amorphous In-Zn oxide (In:Zn = 5:1), O atom (bonded to 3 In at 2.05 to 2.20 Å), defect-free, quenched sample 5 by LAK on r2SCAN geometries (remark: such values missed their lab check; a learned potential made the glass) => nuclear quadrupole coupling constant C_Q of ¹⁷O 4.33 MHz
gaseous SbH2(NiPr2), name: (diisopropylamido)dihydridoantimony by r2SCAN-D4//ωB97X-D3(BJ) (remark: not checked against measurements; the ion is at best metastable) => adiabatic IP 6.94 eV, adiabatic electron affinity -0.01 eV, anion vertical detachment energy 1.20 eV